Simulation summary

| Compound | Space group | Case | Theory | Remark | Result |
|---|---|---|---|---|---|
| tetragonal Ni<sub>2</sub>ScGe<sub>3</sub> | I4/mmm | (101) slab, slab thickness = 7.7 Å | DFT-PBEsol | - | density of states within about 0.2 eV of the Fermi level 0.659 states/eV per atom |
| tetragonal Sn<sub>3</sub>Y<sub>4</sub>La<sub>2</sub>O<sub>2</sub> | I4/mmm | (101) slab, slab thickness = 9.1 Å | HISS | - | density of states within about 0.2 eV of the Fermi level 0.473 states/eV per atom |
| hexagonal AgPdZr | P6<sub>3</sub>/mmc | (11-20) slab, slab thickness = 7.1 Å | DFT-r2SCAN | doubtful | density of states within about 0.2 eV of the Fermi level 0.948 states/eV per atom |
| monoclinic GaAg<sub>2</sub>Sr<sub>2</sub> | C2/c | (010) slab, slab thickness = 12.1 Å | r2SCAN+rVV10 | - | density of states within about 0.2 eV of the Fermi level 0.665 states/eV per atom |
| orthorhombic Sn<sub>4</sub>Ir | Ccce | - | DFT-HSE06 | doubtful | density of states within about 0.2 eV of the Fermi level 0.317 states/eV per atom |
| hexagonal Cu<sub>3</sub>Ti | P6<sub>3</sub>/mmc | - | DFT-HSE06 | - | density of states within about 0.2 eV of the Fermi level 0.658 states/eV per atom |
| orthorhombic Pt<sub>2</sub>RhB | Pmmn | (100) slab, slab thickness = 4.2 Å | DFT-r2SCAN | - | density of states within about 0.2 eV of the Fermi level 1.137 states/eV per atom |
| LaAu2 | - | (110) film, about 8 Å thick, with Pt for the outermost Au | BLYP | - | density of states within about 0.2 eV of the Fermi level 0.567 states/eV per atom |
| trigonal Sn<sub>2</sub>NiAuPd | P3m1 | - | DFT-PBEsol | - | density of states within about 0.2 eV of the Fermi level 0.386 states/eV per atom |
| rhombohedral GaTi<sub>2</sub>C | R-3m | - | r2SCAN+SOC | - | density of states within about 0.2 eV of the Fermi level 0.314 states/eV per atom; mean Fermi velocity 4.696 10⁵ m/s |
| orthorhombic Cu<sub>3</sub>NiPt | Imm2 | (010) slab, slab thickness = 5.3 Å | DFT-PBEsol | - | density of states within about 0.2 eV of the Fermi level 1.007 states/eV per atom; spin polarisation near the Fermi level -38.15 %; largest spin moment on one atom 0.537 μB |
| SrLaPt2As2 | P-3m1 | (11-20) surface, 6.4 Å film | AM05 | - | density of states within about 0.2 eV of the Fermi level 0.849 states/eV per atom |
| monoclinic Ga<sub>2</sub>Ag<sub>7</sub>Au<sub>2</sub> | C2/m | (010) slab, slab thickness = 8.0 Å | DFT-r2SCAN | doubtful | density of states within about 0.2 eV of the Fermi level 0.342 states/eV per atom |
| BaYb2NiO5 | - | (100) film, about 7 Å thick, with Co for the outermost Ni | DFT-PBEsol | - | density of states within about 0.2 eV of the Fermi level 1.809 states/eV per atom; spin polarisation near the Fermi level -98.14 %; largest spin moment on one atom 1.217 μB |
| monoclinic tungsten diphosphide | - | (010) slab, slab thickness = 9.4 Å | optB88-vdW | - | density of states within about 0.2 eV of the Fermi level 0.447 states/eV per atom |
| orthorhombic Co<sub>3</sub>Si | Cmcm | (010) slab, slab thickness = 3.7 Å | DFT-PBEsol | - | density of states within about 0.2 eV of the Fermi level 1.578 states/eV per atom; spin polarisation near the Fermi level -62.49 %; largest spin moment on one atom 1.831 μB |
| monoclinic K<sub>2</sub>N<sub>2</sub>Cl | C2/m | (010) slab, slab thickness = 6.3 Å | DFT-PBEsol | - | density of states within about 0.2 eV of the Fermi level 0.482 states/eV per atom |
| monoclinic Sn<sub>4</sub>Au<sub>2</sub>PdCo | C2/m | (010) slab, slab thickness = 6.2 Å | WC | - | density of states within about 0.2 eV of the Fermi level 0.568 states/eV per atom |
| La2Cu6P3 | P-62m | (10-10) surface, 18.5 Å film | DFT-r2SCAN | - | density of states within about 0.2 eV of the Fermi level 0.380 states/eV per atom |
| tetragonal InZrSc<sub>2</sub> | I4/mmm | - | vdW-DF-cx | - | density of states within about 0.2 eV of the Fermi level 1.356 states/eV per atom; mean Fermi velocity 2.171 10⁵ m/s |
| monoclinic Mo<sub>2</sub>TaSi<sub>6</sub> | C2/m | (100) slab, slab thickness = 11.8 Å | DFT-r2SCAN | - | density of states within about 0.2 eV of the Fermi level 0.303 states/eV per atom |
| tetragonal SnGaAu<sub>4</sub>Sb<sub>2</sub> | I4/mmm | (100) slab, slab thickness = 14.0 Å | DFT-PBEsol | doubtful | density of states within about 0.2 eV of the Fermi level 0.470 states/eV per atom |
| VIr3 | P63/mmc | (0001) surface, 6.5 Å film | DFT-r2SCAN | - | density of states within about 0.2 eV of the Fermi level 1.040 states/eV per atom |
| monoclinic CrTiHf<sub>2</sub>C<sub>4</sub> | C2/m | (010) slab, slab thickness = 6.3 Å | DFT-HSE06 | - | density of states within about 0.2 eV of the Fermi level 0.187 states/eV per atom; spin polarisation near the Fermi level -4.73 %; largest spin moment on one atom 1.525 μB |
| tetragonal Zn<sub>5</sub>Ni<sub>4</sub>Ir | P4/mmm | (110) slab, slab thickness = 4.1 Å | DFT-r2SCAN | doubtful | density of states within about 0.2 eV of the Fermi level 0.569 states/eV per atom |
| tetragonal Ga<sub>5</sub>CoRh<sub>4</sub> | P4/mmm | - | DFT-HSE06 | - | density of states within about 0.2 eV of the Fermi level 0.177 states/eV per atom; spin polarisation near the Fermi level 26.94 %; largest spin moment on one atom 1.466 μB |
| Ag2Al | P4/nmm | (001) surface, 12.0 Å film | DFT-r2SCAN | - | density of states within about 0.2 eV of the Fermi level 0.397 states/eV per atom |
| orthorhombic WGe<sub>2</sub> (tungsten digermanide) | Pnma | (001) slab, slab thickness = 17.1 Å | DFT-r2SCAN | - | density of states within about 0.2 eV of the Fermi level 0.268 states/eV per atom |
| WMo | - | (100) film, about 8 Å thick, with Nb for the outermost Mo | rev-vdW-DF2 | - | density of states within about 0.2 eV of the Fermi level 0.866 states/eV per atom |
| trigonal Mo<sub>3</sub>W<sub>2</sub>Ta<sub>4</sub> | P-3m1 | (10-10) slab, slab thickness = 7.8 Å | DFT-r2SCAN | - | density of states within about 0.2 eV of the Fermi level 0.867 states/eV per atom |
| hexagonal IrLaGe | P6<sub>3</sub>/mmc | (11-20) slab, slab thickness = 6.4 Å | DFT-HSE06 | - | density of states within about 0.2 eV of the Fermi level 0.836 states/eV per atom |
| HfRuNiSi2 | I-4m2 | (100) surface, 5.7 Å film | r2SCAN+rVV10 | - | density of states within about 0.2 eV of the Fermi level 0.729 states/eV per atom |